Ti<sub>2</sub>WP<sub>2</sub> (space group P4/mbm) / WC / computed energy gap 0.00 eV